crystal & system & method & mean Bader charge of Cr [e] & mean Bader charge of Hf [e] & mean Bader charge of O [e] \\
\hline
chromium-doped HfO$_{2}$, monoclinic P21/c polymorph, 12.5% cation-site substitution, 3.12% of O sites vacant as compensation & unstressed, disorder represented by a single Hf$_{28}$Cr$_{4}$O$_{62}$ quasirandom cell & r2SCAN+rVV10 & 1.87 & 2.71 & -1.35 \\